Simulation summary

| Crystal | Space group | Method | Result |
|---|---|---|---|
| CaIrCuZn | R3m, #160 | GGA-PBEsol | density 7.849 g/cm³; mean distance to the nearest neighbour 2.554 Å; lattice constant a 4.275 Å; lattice constant c 14.49 Å; mean distance from the Ca site to its 14 nearest neighbours 3.253 Å |
| MoSTe | P-6m2 | r2SCAN+D3(BJ) | lowest optical phonon at the zone centre (negative if imaginary) 29.38 cm⁻¹ |
| K2NaLiTe2 | P-4m2, #115 | GGA-PBEsol | lowest optical phonon at the zone centre (negative if imaginary) 56.00 cm⁻¹; mean electronic relative permittivity 4.468; long-wavelength refractive index (mean over directions) 2.114; birefringence (extraordinary less ordinary index) -0.045 |
| ZrScFePd | I4/mmm, #139 | PET-OMat-S (machine-learned potential) | formation energy -0.49 eV/atom |
| Ti2V2Ir | I4/mmm, #139 | r²SCAN | lattice constant a 3.058 Å; lattice constant c 15.46 Å; density 8.953 g/cm³; mean distance to the nearest neighbour 2.625 Å |
| Rb2SiF2Cl4 | C2/m, #12 | r²SCAN | lattice constant a 11.53 Å; lattice constant b 6.982 Å; lattice constant c 6.965 Å; density 2.793 g/cm³; mean distance to the nearest neighbour 2.241 Å; β of the conventional cell 126.5 ° |
| HfRuCoAl | F-43m, #216 | GGA-PBEsol | Poisson's ratio (Hill average) 0.274; longitudinal speed of sound in a polycrystal 5.693 km/s; transverse speed of sound in a polycrystal 3.174 km/s; elastic Debye temperature 436.2 K |
| Al2B4N5As | R3, #146 | B3PW91 | calculated band gap 4.76 eV |
| NaHgSb | P4/nmm, #129 | PET-OMat-S (machine-learned potential) | formation energy -0.17 eV/atom |
| K2CdCl4 | C2/m | r²SCAN | electron effective mass 0.46 m_e |
| HfAgZn2 | Fm-3m, #225 | PET-OMat-S (machine-learned potential) | volume 16.8 Å³/atom |
| CuHg2GaTe2SeS | P1, #1 | DFT-LDA | formation energy -0.28 eV/atom |